First-principles data

Compound & Space group & Method & Result \\
\hline
La4RhSe3 & Cmmm & r2SCAN+rVV10 & mean Bader basin volume (La) 23.2 Å³; mean Bader basin volume (Rh) 32.9 Å³; mean Bader basin volume (Se) 33.0 Å³ \\
Sr(ClO3)2 & Fdd2 & DFT (r2SCAN) & mean Bader basin volume (Sr) 16.8 Å³; mean Bader basin volume (Cl) 12.2 Å³; mean Bader basin volume (O) 15.7 Å³ \\
C$_9$H$_5$ClINO & P2$_1$/c & r2SCAN+rVV10 & mean Bader basin volume (C) 10.7 Å³; mean Bader basin volume (H) 6.6 Å³; mean Bader basin volume (O) 14.0 Å³; mean Bader basin volume (N) 14.2 Å³; mean Bader basin volume (I) 43.3 Å³; mean Bader basin volume (Cl) 28.7 Å³ \\
CuCr$_5$S$_8$ & F-43m & DFT (r2SCAN) & mean Bader basin volume (Cu) 13.8 Å³; mean Bader basin volume (Cr) 10.3 Å³; mean Bader basin volume (S) 22.6 Å³ \\
Pa$_2$ZnAl$_3$ & P6$_3$/mmc & DFT (r2SCAN) & mean Bader basin volume (Pa) 24.1 Å³; mean Bader basin volume (Zn) 19.3 Å³; mean Bader basin volume (Al) 16.1 Å³ \\
La$_2$NbRh$_4$As$_3$ & P-4m2 & DFT (r2SCAN) & mean Bader basin volume (La) 20.6 Å³; mean Bader basin volume (Nb) 15.3 Å³; mean Bader basin volume (Rh) 19.0 Å³; mean Bader basin volume (As) 18.4 Å³ \\
K$_2$NHS$_2$O$_7$ & P2$_1$/c & DFT (r2SCAN) & mean Bader basin volume (K) 20.1 Å³; mean Bader basin volume (N) 13.9 Å³; mean Bader basin volume (H) 2.9 Å³; mean Bader basin volume (S) 4.0 Å³; mean Bader basin volume (O) 17.4 Å³ \\
BaAg$_2$ZrS$_4$ & I222 & r2SCAN+rVV10 & mean Bader basin volume (Ag) 21.0 Å³; mean Bader basin volume (Ba) 26.9 Å³; mean Bader basin volume (Zr) 14.3 Å³; mean Bader basin volume (S) 28.7 Å³ \\
Ca3Y2Sb3O14 & C2/m & DFT (r2SCAN) & mean Bader basin volume (Ca) 11.7 Å³; mean Bader basin volume (Y) 12.8 Å³; mean Bader basin volume (Sb) 8.8 Å³; mean Bader basin volume (O) 14.3 Å³ \\
trigonal CaPaNi₂P₂ & P-3m1, trigonal & DFT (r2SCAN) & mean Bader basin volume (Ca) 13.3 Å³; mean Bader basin volume (Pa) 19.0 Å³; mean Bader basin volume (Ni) 14.4 Å³; mean Bader basin volume (P) 21.2 Å³ \\
Mg$_5$Rh$_4$Pd & P4/mmm & DFT (r2SCAN) & mean Bader basin volume (Mg) 5.2 Å³; mean Bader basin volume (Rh) 24.6 Å³; mean Bader basin volume (Pd) 24.7 Å³ \\
SrAs$_2$ & P2$_1$/m & r2SCAN+rVV10 & mean Bader basin volume (Sr) 19.0 Å³; mean Bader basin volume (As) 28.7 Å³ \\
La$_2$MgNi$_2$ & Immm & DFT (r2SCAN) & mean Bader basin volume (La) 25.1 Å³; mean Bader basin volume (Mg) 11.0 Å³; mean Bader basin volume (Ni) 25.3 Å³ \\
Na2ZnGe2Se6 & I4/mcm & r2SCAN+rVV10 & mean Bader basin volume (Na) 10.8 Å³; mean Bader basin volume (Zn) 14.3 Å³; mean Bader basin volume (Ge) 14.8 Å³; mean Bader basin volume (Se) 35.4 Å³ \\
Cs$_2$LiAmAt$_6$ & Fm-3m & r2SCAN+rVV10 & mean Bader basin volume (Cs) 44.5 Å³; mean Bader basin volume (Li) 4.1 Å³; mean Bader basin volume (Am) 22.9 Å³; mean Bader basin volume (At) 57.7 Å³ \\
LaMnAgGe$_2$ & I-4m2 & DFT (r2SCAN) & mean Bader basin volume (La) 22.8 Å³; mean Bader basin volume (Mn) 14.7 Å³; mean Bader basin volume (Ag) 20.3 Å³; mean Bader basin volume (Ge) 22.2 Å³ \\
half-Heusler LiInSn & - & DFT (r2SCAN) & mean Bader basin volume (Li) 4.3 Å³; mean Bader basin volume (In) 32.6 Å³; mean Bader basin volume (Sn) 38.7 Å³ \\
CuAsBr & R-3m & r2SCAN+rVV10 & mean Bader basin volume (Cu) 14.7 Å³; mean Bader basin volume (As) 23.4 Å³; mean Bader basin volume (Br) 30.4 Å³ \\
UOBr$_2$ & Cm & r2SCAN+rVV10 & mean Bader basin volume (U) 17.7 Å³; mean Bader basin volume (O) 11.3 Å³; mean Bader basin volume (Br) 32.9 Å³ \\
C$_8$H$_{13}$NO$_3$ & P-1 & r2SCAN+rVV10 & mean Bader basin volume (C) 7.7 Å³; mean Bader basin volume (H) 5.9 Å³; mean Bader basin volume (O) 15.5 Å³; mean Bader basin volume (N) 14.7 Å³ \\
La$_4$IrPdTe$_2$ & P2/m & r2SCAN+rVV10 & mean Bader basin volume (La) 23.4 Å³; mean Bader basin volume (Ir) 34.1 Å³; mean Bader basin volume (Pd) 32.6 Å³; mean Bader basin volume (Te) 41.7 Å³ \\
Pt$_3$AgB & P-6m2 & DFT (r2SCAN) & mean Bader basin volume (Pt) 17.3 Å³; mean Bader basin volume (Ag) 15.6 Å³; mean Bader basin volume (B) 5.4 Å³ \\
Tl3PaU3Te8 & R-3m & r2SCAN+rVV10 & mean Bader basin volume (Tl) 32.5 Å³; mean Bader basin volume (Pa) 23.6 Å³; mean Bader basin volume (U) 24.2 Å³; mean Bader basin volume (Te) 44.5 Å³ \\
Na$_3$YPu$_2$Se$_6$ & C2/m & r2SCAN+rVV10 & mean Bader basin volume (Na) 9.6 Å³; mean Bader basin volume (Y) 15.2 Å³; mean Bader basin volume (Pu) 21.4 Å³; mean Bader basin volume (Se) 37.5 Å³ \\